Computed values

Task: estimate the r2SCAN on HSE06 geometries result for a Se–vacancy defect pair (SeSi–VSi) in elemental silicon (charge +1, spin 1/2, about Cs symmetry, nucleus: Si with 3 Si at 2.36 to 2.48 Å, 3.68 Å from the atom with the most spin, mean of 2 alike).
Answer: net spin within the atom's Voronoi cell 0.029 electrons

Task: estimate the PBEsol on HSE06 geometries result for interstitial Si (Si_i) in 4H-carborundum (4H polytype, charge +3, spin 1/2, about C3v symmetry, nucleus: Si with 4 C at 1.83 to 2.06 Å and 1 Si at 2.36 Å, 2.36 Å from the atom with the most spin, mean of 3 alike) (remark: this charge is never the stable one).
Answer: net spin within the atom's Voronoi cell 0.040 electrons